Simulation summary

Formula & System & Functional & Remark & Log10 of the uptake rate on oxidised Mo over that on SiO2 (150 °C) & Log10 of the uptake rate on oxidised Mo over that on SiO2 (250 °C) & Log10 of the uptake rate on oxidised Mo over that on SiO2 (350 °C) \\
\hline
Mo native oxide (a-MoO3 model, OH density 4.1 nm⁻²) versus a-SiO2 (OH density 4.1 nm⁻²) & initial uptake of Hf(NO3)4 with no inhibitor, gas-phase precursor at a pressure of 10 Pa & transition-state theory on rev-vdW-DF2//r2SCAN+rVV10 (no better than guessing on published processes) & this method missed its lab check on sticking probabilities; first steps on ideal surfaces, not a film's selectivity; one patch of a glass that a learned potential made; the slab has a lower form; this approach missed its lab check on selectivity & 4.6 & 4.4 & 3.9 \\